DFT results

According to vdW-DF3-opt1, BrF2Rb (space group R-3m) (biaxially strained by -2.25% in the (0001) plane) (remark: without LO-TO splitting) has an ω_max(Γ) of 453 cm-1.

According to r²SCAN, the magnesium iron fluoride MgFeF6 (space group R-3) (biaxially strained by +2.4% in the (0001) plane) (remark: without LO-TO splitting) has an ω_max(Γ) of 619 cm-1.

According to SevenNet-l3i5 (machine-learned potential), the Ni-Cu-In compound Ni2CuIn4 (space group I4/mmm) (remark: without LO-TO splitting) has an ω_max(Γ) of 183 cm-1.

At the r2SCAN+D3(BJ) level, 1T-VSe2 (space group P-3m1) (+2% uniaxial strain along [0001]) (remark: without LO-TO splitting) shows an ω_max(Γ) of 318 cm-1.

According to HSE06, the Ba-Ga compound BaGa5 (space group P6/mmm) (remark: without LO-TO splitting) has an ω_max(Γ) of 159 cm-1.

According to PET-OMat-S (machine-learned potential), the Mg-Hf-Ni-Zn compound MgHfNiZn (space group F-43m) (remark: without LO-TO splitting) has an ω_max(Γ) of 272 cm-1.

According to PBEsol, the Zr-Ni-Cu-In compound ZrNiCuIn (space group F-43m) (remark: without LO-TO splitting) has an ω_max(Γ) of 200 cm-1.

According to PBEsol, the Ca-Cu-Sn compound CaCu2Sn2 (space group C2/m) (under uniaxial strain of -1.5% in the [001] direction) (remark: without LO-TO splitting) has an ω_max(Γ) of 227 cm-1.

At the rVV10 level, S4Se6Sn4Zr (space group P3m1) (remark: without LO-TO splitting) shows an ω_max(Γ) of 300 cm-1.

At the HSE06 level, the Sr-Rh-Ga compound SrRhGa (space group P4/nmm) (biaxially strained by +1.5% in the (001) plane, cell otherwise fixed) (remark: without LO-TO splitting) shows an ω_max(Γ) of 220 cm-1.

According to PBEsol, the aluminum silicide Al6Si5 (space group R-3c) (remark: without LO-TO splitting) has an ω_max(Γ) of 433 cm-1.

According to r²SCAN, YNbO4 (space group F-43m) (remark: without LO-TO splitting) has an ω_max(Γ) of 957 cm-1. In experiments on YNbO4 (M fergusonite (monoclinic), C2/c), the highest zone-centre phonon is 832 cm⁻¹ (Raman-active modes only, Raman spectroscopy).